Calculated properties

We ran HSE06 ΔSCF on r2SCAN+rVV10 geometries on a C atom (bonded to 2 H, C and Al; C-C 1.54 Å, C-Al 1.99 Å) of intact adsorbed AlEt3 on pristine (0001) facet of α-phase Al$_2$O$_3$ (surface coverage 0.73 nm⁻²) (remark: not checked against measurements; at best metastable, as a reacted form is lower) and found that its C 1s core-level shift vs. C bonded to 2 H, C and Al in gas-phase Al(C2H5)3 is -0.73 eV.